Simulation summary

crystal	space group	method	density ρ [g/cm3]	energy relative to competing phases [meV/atom]	cohesive energy [eV/atom]	DOS(EF) [per eV per atom]
Gd1 Ir4 Ni1	Cmmm	r2SCAN	16.58	41	6.57	0.96